tetragonal titanium zinc antimonide (Ti5ZnSb2) (space group I4/mcm); r²SCAN+rVV10; total magnetic moment per atom: 0.00 Bohr magnetons per atom
cubic intermetallic ThCu4Au (space group F-43m); r2SCAN; total magnetic moment per atom: 0.00 Bohr magnetons per atom
Sr4Ce4O11(O2) (space group Pm); r²SCANh; total magnetic moment per atom: 0.00 Bohr magnetons per atom
tetragonal scheelite bismuth orthovanadate (space group I4_1/a); r2SCAN; total magnetic moment per atom: 0.00 Bohr magnetons per atom